adsorbate-free Nb(110) surface, ordered monolayer of the carboxylic acid C7H6O2 (R-COOH → RCOO* + ½ H2, R = phenyl), 3.72 molecules per nm², 2 per cell by rev-vdW-DF2 (remark: this kind of calculation missed its lab check; a carboxylate has bent over, and binds through its carbon too) → ML thickness (top atom of uncoated substrate to top atom of film, leaving out H) 5.3 Å
bare Rh(111), ordered monolayer of the alkyne C10H18 (R-C≡CH → RCC* + ½ H2, R = octyl), 4.6 molecules per nm², 2 per cell by rev-vdW-DF2 (remark: this kind of calculation missed its lab check) → ML thickness (top atom of uncoated substrate to top atom of film, leaving out H) 10.2 Å
unfunctionalized RuAl(110), ordered monolayer of the phosphonic acid C2H7O3P (R-PO(OH)2 → RPO3H* + ½ H2, R = ethyl), 3.19 molecules per nm², 2 per cell by rev-vdW-DF2 (remark: this kind of calculation missed its lab check; r2SCAN+rVV10's magnetism here may be an artefact) → ML thickness (top atom of uncoated substrate to top atom of film, leaving out H) 4.5 Å
bare rutile TiO2(110), ordered monolayer of the carboxylic acid C5H10O2 (R-COOH → RCOO* + H*, R = butyl, H* on a surface anion), 3.49 molecules per nm², 2 per cell by rev-vdW-DF2 (remark: this kind of calculation missed its lab check; sensitive to the slab's thickness; protons moved, so the layer isn't quite the equation's product) → ML thickness (top atom of uncoated substrate to top atom of film, leaving out H) 4.4 Å
bare AlN(10-10), ordered monolayer of the amine C4H11N (R-NH2 → RNH2*, R = butyl), 4.32 molecules per nm², 2 per cell by rev-vdW-DF2 (remark: this kind of calculation missed its lab check; protons moved, so the layer isn't quite the equation's product) → ML thickness (top atom of uncoated substrate to top atom of film, leaving out H) 5.9 Å
bare Pt(111), ordered monolayer of the carboxylic acid C12H22O2 (R-COOH → RCOO* + ½ H2, R = undec-10-enyl), 3.75 molecules per nm², 1 per cell by rev-vdW-DF2 (remark: this kind of calculation missed its lab check) → ML thickness (top atom of uncoated substrate to top atom of film, leaving out H) 12.6 Å
theta-TaN(0001) terminated by Ta, ordered monolayer of the thiol C8H18S (R-SH → RS* + ½ H2, R = octyl), 5.38 molecules per nm², 2 per cell by rev-vdW-DF2 (remark: this kind of calculation missed its lab check) → ML thickness (top atom of uncoated substrate to top atom of film, leaving out H) 10.7 Å
bare Cu(110), ordered monolayer of the phosphonic acid C18H39O3P (R-PO(OH)2 → RPO3H* + ½ H2, R = octadecyl), 3.72 molecules per nm², 1 per cell by rev-vdW-DF2 (remark: this kind of calculation missed its lab check) → ML thickness (top atom of uncoated substrate to top atom of film, leaving out H) 17.9 Å
OH-terminated α-Al2O3(0001) with a bridging OH density of 15.3 nm⁻², ordered monolayer of the silanetriol C6H3F5O3Si (O-H* + R-Si(OH)3 → O-Si(OH)2R* + H2O, R = pentafluorophenyl), 3.41 molecules per nm², 2 per cell by rev-vdW-DF2 (remark: this kind of calculation missed its lab check; the silanes aren't cross-linked) → ML thickness (top atom of uncoated substrate to top atom of film, leaving out H) 6.9 Å
pristine (-111) facet of monoclinic-phase ZrO2, ordered monolayer of the thiol C6HF5S (R-SH → RS* + H*, R = pentafluorophenyl, H* on a surface anion), 2.25 molecules per nm², 1 per cell by rev-vdW-DF2 (remark: this kind of calculation missed its lab check) → ML thickness (top atom of uncoated substrate to top atom of film, leaving out H) 4.6 Å
bare β-Ga2O3(010), ordered monolayer of the phosphonic acid C8H19O3P (R-PO(OH)2 → RPO3H* + H*, R = octyl, H* on a surface anion), 4.37 molecules per nm², 3 per cell by rev-vdW-DF2 (remark: this kind of calculation missed its lab check; protons moved, so the layer isn't quite the equation's product) → ML thickness (top atom of uncoated substrate to top atom of film, leaving out H) 10.9 Å
bare wurtzite ZnO(10-10), ordered monolayer of the phosphonic acid C11H25O4P (R-PO(OH)2 → RPO3H* + H*, R = 11-hydroxyundecyl, H* on a surface anion), 3.98 molecules per nm², 2 per cell by rev-vdW-DF2 (remark: this kind of calculation missed its lab check; a proton has passed between the heads, so the equation gives their average form) → ML thickness (top atom of uncoated substrate to top atom of film, leaving out H) 13.9 Å
bare Ni(111), ordered monolayer of the amine C8H19N (R-NH2 → RNH2*, R = octyl), 3.85 molecules per nm², 1 per cell by rev-vdW-DF2 (remark: this kind of calculation missed its lab check) → ML thickness (top atom of uncoated substrate to top atom of film, leaving out H) 8.4 Å
unfunctionalized NiAl(110), ordered monolayer of the amine C8H19N (R-NH2 → RNH2*, R = octyl), 4.33 molecules per nm², 1 per cell by rev-vdW-DF2 (remark: this kind of calculation missed its lab check) → ML thickness (top atom of uncoated substrate to top atom of film, leaving out H) 10.7 Å
(0001) face of α-quartz (SiO2) carrying 9.7 geminal silanol groups per square nanometre, ordered monolayer of the silanetriol C6H3F5O3Si (O-H* + R-Si(OH)3 → O-Si(OH)2R* + H2O, R = pentafluorophenyl), 2.44 molecules per nm², 1 per cell by rev-vdW-DF2 (remark: this kind of calculation missed its lab check; the silanes aren't cross-linked) → ML thickness (top atom of uncoated substrate to top atom of film, leaving out H) 5.8 Å
bare GaN(10-10), ordered monolayer of the thiol C6HF5S (R-SH → RS* + H*, R = pentafluorophenyl, H* on a surface anion), 4.06 molecules per nm², 2 per cell by rev-vdW-DF2 (remark: this kind of calculation missed its lab check) → ML thickness (top atom of uncoated substrate to top atom of film, leaving out H) 7.2 Å
bare tetragonal SrTiO3(001), TiO2-ended, ordered monolayer of the alcohol C4H10O (R-OH → RO* + H*, R = butyl, H* on a surface anion), 3.3 molecules per nm², 1 per cell by rev-vdW-DF2 (remark: this kind of calculation missed its lab check) → ML thickness (top atom of uncoated substrate to top atom of film, leaving out H) 3.8 Å
adsorbate-free Mo(110) surface, ordered monolayer of the carboxylic acid C8H8O2 (R-COOH → RCOO* + ½ H2, R = benzyl), 4.77 molecules per nm², 2 per cell by rev-vdW-DF2 (remark: this kind of calculation missed its lab check; a carboxylate has bent over, and binds through its carbon too) → ML thickness (top atom of uncoated substrate to top atom of film, leaving out H) 7.2 Å
adsorbate-free Al(111) surface, ordered monolayer of the thiol C11H22S (R-SH → RS* + ½ H2, R = undec-10-enyl), 3.63 molecules per nm², 1 per cell by rev-vdW-DF2 (remark: this kind of calculation missed its lab check) → ML thickness (top atom of uncoated substrate to top atom of film, leaving out H) 11.0 Å
bare rutile SnO2(110), ordered monolayer of the thiol C6HF5S (R-SH → RS* + H*, R = pentafluorophenyl, H* on a surface anion), 3.11 molecules per nm², 2 per cell by rev-vdW-DF2 (remark: this kind of calculation missed its lab check; sensitive to the slab's thickness) → ML thickness (top atom of uncoated substrate to top atom of film, leaving out H) 5.3 Å
adsorbate-free Ta(110) surface, ordered monolayer of the alkyne C20H38 (R-C≡CH → RCC* + ½ H2, R = octadecyl), 4.35 molecules per nm², 1 per cell by rev-vdW-DF2 (remark: this kind of calculation missed its lab check) → ML thickness (top atom of uncoated substrate to top atom of film, leaving out H) 20.0 Å
Ge(111), with one H on each top Ge atom, ordered monolayer of the alkene C12H7F17 (Ge-H* + R-CH=CH2 → Ge-CH2CH2R*, R = 1H,1H,2H,2H-perfluorodecyl), 2.89 molecules per nm², 2 per cell by rev-vdW-DF2 (remark: this kind of calculation missed its lab check) → ML thickness (top atom of uncoated substrate to top atom of film, leaving out H) 13.1 Å
bare Ir(111), ordered monolayer of the phosphonic acid C11H26NO3P (R-PO(OH)2 → RPO3H* + ½ H2, R = 11-aminoundecyl), 4.49 molecules per nm², 2 per cell by rev-vdW-DF2 (remark: this kind of calculation missed its lab check) → ML thickness (top atom of uncoated substrate to top atom of film, leaving out H) 15.6 Å
bare hexagonal La2O3(0001), ordered monolayer of the alcohol C4H10O (R-OH → RO* + H*, R = butyl, H* on a surface anion), 3.74 molecules per nm², 2 per cell by rev-vdW-DF2 (remark: this kind of calculation missed its lab check; includes a rearrangement of the surface) → ML thickness (top atom of uncoated substrate to top atom of film, leaving out H) 4.8 Å